Calculated properties

* stranskiite (As2CuO8Zn2): DFT-r2SCAN first-neighbor distance r(As–O) 1.67 angstrom, first-neighbor distance r(Cu–O) 1.90 angstrom, first-neighbor distance r(Zn–O) 1.95 angstrom
* MgO6PtTe [P-31c]: DFT-r2SCAN first-neighbor distance r(Te–O) 1.94 angstrom, first-neighbor distance r(Pt–O) 2.01 angstrom, first-neighbor distance r(Mg–O) 2.15 angstrom
* nickel monophosphide [Cmc21]: DFT-r2SCAN first-neighbor distance r(Ni–P) 2.25 angstrom
* α-potassium yttrium double tungstate: DFT-r2SCAN first-neighbor distance r(W–O) 1.78 angstrom, first-neighbor distance r(Y–O) 2.27 angstrom, first-neighbor distance r(K–O) 2.79 angstrom